PBE gives CrMnO4 in Cmmm an average DOS within approximately ±0.2 eV of the Fermi level of 0.304 states/eV per atom, a near-EF spin polarization of -77.90 % and a max. atomic spin moment ms of 2.206 μ_B.